Computed values

1. Mg1 Se1 Sn1 Te1 (P63mc, no. 186): rVV10 elastic stiffness coefficient c13 16.25 GPa, elastic stiffness coefficient c33 48.68 GPa, elastic stiffness coefficient c44 6.01 GPa, VRH Poisson's ratio 0.348
2. Al3 B1 P3 Sb1 (Amm2, no. 38): AK13 (remark: doubtful) conduction-band effective mass 0.43 m0
3. Al1 Cd1 Ga1 S2 Se1 Te1 (P1, no. 1): r²SCAN calculated density 4.364 g/cm^3, average nearest-neighbor distance 2.383 angstrom, lattice parameter a 5.737 angstrom, b-axis length 5.967 angstrom, c-axis lattice parameter 6.604 angstrom, average Cd-site bond length (4 nearest neighbors) 2.660 angstrom
4. As1 Pd2 Si1 Sr1 (I4mm, no. 107): r²SCAN volume per atom 19.0 Å³/atom
5. Br4 K2 Sn1 (C2/m, no. 12): r2SCANh calculated minimum direct energy gap 3.374 eV
6. BeCuGaSe3 (Cm): r²SCAN modulus of rigidity (Hill average) 38.13 GPa, Young's modulus (Voigt–Reuss–Hill average) 97.32 GPa, VRH Poisson's ratio 0.276, longitudinal sound speed in the polycrystalline material 4.873 km/s, transverse wave speed c_T in a polycrystalline solid 2.709 km/s
7. Heusler ScPd2Sn, uniaxial strain ∥ [001]: +2%: PBEsol+SOC electronic DOS in a window of about ±0.2 eV centered on the Fermi energy 0.491 states/eV per atom, average Fermi velocity 4.808 10⁵ m/s
8. ordered Si0.5Ge0.5 (P3m1, no. 156): LDA calculated minimum direct energy gap 0.376 eV
9. bixbyite Ga2O3, at a pressure of 6 GPa: r²SCAN (remark: without LO-TO splitting) highest-frequency Γ mode without LO–TO splitting 750 cm⁻¹; vs expt.: Ga2O3 (β, C2/m) at ambient pressure: highest zone-centre phonon = 763 cm⁻¹ (298 K, Ag(10), highest Raman-active mode)
10. Cd1 Mg2 Ti1 (P4/mmm, no. 123): MACE-MPA-0 (machine-learned potential) (remark: not the ground state) enthalpy of formation 0.04 eV/atom
11. ordered Cd0.8Hg0.2S (I-4m2, no. 119): r²SCAN (remark: without LO-TO splitting) highest-frequency Γ mode without LO–TO splitting 289 cm⁻¹
12. Ni2 Sc2 Zn1 (Immm, no. 71): r2SCAN+rVV10 electronic DOS in a window of about ±0.2 eV centered on the Fermi energy 0.597 states/eV per atom